Computed values

rev-vdW-DF2 gives Ru(CH2)Cp(CO)2 adsorbed on Ru(0001) (remark: some starts fell apart, so it may be short-lived) a longest intra-adsorbate C-C bond length of 1.44 Å and a largest C-O bond length inside the adsorbate of 1.27 Å.
rev-vdW-DF2 gives Mo((CH3)3CN)2(N(CH3)2)2 adsorbed on Mo(110) precovered with 3.4 N(CH3)2 per nm² (1.75 nm² cell) a longest intra-adsorbate C-C bond length of 1.54 Å, a largest Mo-N bond length inside the adsorbate of 1.98 Å and a largest C-N bond length inside the adsorbate of 1.45 Å.
rev-vdW-DF2 gives cyclo[CH2CH2CH2CH2CH2] adsorbed on Si-terminated C49-TiSi2(021) (axes a < c < b) a longest intra-adsorbate C-C bond length of 1.56 Å.
rev-vdW-DF2 predicts that SiIOC(CH$_{3}$)(CHC(CH$_{3}$)(O)) on the Co/Si termination of CoSi(100) (remark: close to its periodic image, so may depend on the cell's size) has a longest intra-adsorbate C-C bond length of 1.50 Å, a largest C-O bond length inside the adsorbate of 1.40 Å, an intra-adsorbate O–Si bond length of 1.72 Å and an intra-adsorbate Si–I bond length of 2.87 Å.
rev-vdW-DF2 predicts that Al(N(CH3)2)Cp adsorbed on Al-terminated Al3Ti(110) has a longest intra-adsorbate C-C bond length of 1.45 Å and an intra-adsorbate Al–C bond length of 2.15 Å.
rev-vdW-DF2 predicts that cyclo[CH(CH2CH3)CH2CH2CH2CH2] adsorbed on Ir(111) has a longest intra-adsorbate C-C bond length of 1.54 Å and an intra-adsorbate C–H bond length of 1.15 Å.
rev-vdW-DF2 gives Cp adsorbed on Al/Ni-terminated NiAl(110) precovered with 6.4 Al(CH3) per nm² (0.94 nm² cell) a longest intra-adsorbate C-C bond length of 1.47 Å.
rev-vdW-DF2 gives CH$_{3}$CH$_{2}$CH$_{3}$ bound to the Si-terminated (210) face of TiSi (unit cell with b < c < a) a longest intra-adsorbate C-C bond length of 1.53 Å.